DFT results

Within AM05, Ca3Ag2AuPSb2 (Pm) (remark: doubtful: it includes the strain energy of another functional's geometry) is found to have a ΔE_mix vs. P-6 Ca3Ag3PSb2 and P-6 Ca3Au3PSb2 of 0.244 meV/atom.